First-principles data

At the r2SCAN level, Ir₄SiGe (space group Pmn2₁) (on the lattice of Co4SiGe) shows a density of states within about 0.4 eV of the Fermi level of 0.332 states/eV per atom, a shear modulus (Hill average) of 283.9 GPa, a Young's modulus (Hill average) of 764.1 GPa, a Poisson's ratio (Hill average) of 0.346, a longitudinal speed of sound in a polycrystal of 7.385 km/s and a transverse speed of sound in a polycrystal of 3.585 km/s.
At the WC level, SnAgU (space group P6₃/mmc) shows a magnetic moment of 0.91 μB/atom.
At the BLYP level, Mg3N2 (space group P-3m1) (+1.5% biaxial strain in the (11-20) plane) shows a theoretical smallest direct gap of 1.594 eV. In the lab, unstrained Mg3N2 (anti-bixbyite, Ia-3) shows a band gap of 2.8 eV.
At the SevenNet-0 (machine-learned potential) level, Hg₂MgSe₃ (space group Cc) (remark: without LO-TO splitting) shows a highest zone-center phonon of 255 cm-1.
At the PET-OMat-S (machine-learned potential) level, Ag₄Ca₃Sr (space group P3m1) shows a bulk modulus of 22 GPa.
At the MACE-MPA-0 (machine-learned potential) level, Lu2NiAl4Si2 (space group I4/mmm) (remark: without LO-TO splitting) shows a highest zone-center phonon of 339 cm-1.
According to PBEsol, AlCu₂Sc₂ (space group P4/mbm) (on the lattice of Sc2Cu2In) (remark: doubtful) has a density of states within about 0.2 eV of the Fermi level of 0.750 states/eV per atom.
At the PBEsol level, MnLiK₂H₆ (space group P3̄m1) shows a bulk modulus of 17 GPa.
At the HSE06 level, In₆P₄AsSb (space group P3m1) (at 6 GPa) shows a theoretical band gap of 0.27 eV.
At the PET-OMAD-S (machine-learned potential) level, AlGaIn₂As₄ (space group P3m1) shows a bulk modulus of 59 GPa.
According to r2SCAN, GaCo₂Fe (space group Fm3̄m) (+1.6% biaxial strain in the (001) plane) has a density of 8.751 g/cm³, a mean distance to the nearest neighbour of 2.467 Å, a shortest distance from Fe to its first shell of neighbours of 2.467 Å, a longest distance from Fe to its first shell of neighbours of 2.467 Å and a strain normal to the (001) plane of -1.729 %.
At the PBEsol level, AuK₄H₃ (space group Fmmm) shows a formation energy of -0.14 eV/atom.
According to MACE-MPA-0 (machine-learned potential), Al₅NiCuCo₂Ru (space group Amm2) has a formation energy of -0.56 eV/atom.
At the rMS-RPBEl level, SnFe₄C₂Se (space group P6̄m2) shows a volume of 11.7 Å³/atom.
According to r2SCAN, AlO (space group Imm2) (on the lattice of GaO) (remark: doubtful) has an electron effective mass of 0.79 m_e.
At the r2SCAN level, SeO3 (space group Cmcm) (remark: doubtful) shows a hole mass (harmonic mean over directions) of 4.593 m_e.
At the HSE06 level, Ru2CoSi (space group F-43m) shows a lowest optical phonon at the zone centre (negative if imaginary) of 215.6 cm⁻¹.
According to r2SCAN, NbAlLu₂O₇ (space group Cm) (+1.6% biaxial strain in the (001) plane, other dimensions held) has an energy relative to the unstrained cell of 6.230 meV/atom and a mean in-plane stress, positive in tension of 4.875 GPa.
According to r2SCAN+D4, C₆H₈N₂O₂ (space group P2₁/c) has a formation energy of -0.14 eV/atom.
According to r2SCANh, SNF (space group P4̄2₁c) has a theoretical smallest direct gap of 4.749 eV and a median energy of the optical transitions of 9.962 eV.
According to rev-vdW-DF2, AlRu₄Hf₃ (space group R3̄m) has a density of states within about 0.2 eV of the Fermi level of 0.401 states/eV per atom.
According to HSE06, LiNaFr₂Se₂ (space group P4̄m2) (+3% uniaxial strain along [100]) has an onset of strong absorption (10 per μm) of 3.861 eV, a reflectance at 589 nm of 13.06 %, a refractive index at 589 nm of 2.132, an extinction coefficient at 589 nm of 0.000, a refractive index at 193 nm of 1.689 and an extinction coefficient at 193 nm of 1.492.
At the vdW-DF-cx level, SnH₃BrClF (space group Pnma) shows an electron effective mass of 3.15 m_e.
According to LDA, Ni₂GeSi (space group P4/nmm) (-3% biaxial strain in the (001) plane) (remark: doubtful) has a density of states within about 0.2 eV of the Fermi level of 0.292 states/eV per atom.